crystal & space group & case & functional & calculated band gap [eV] \\
\hline
LuLaRu6Si4 & P6/mmm & at 1.5 GPa & revTPSS & 0.00 \\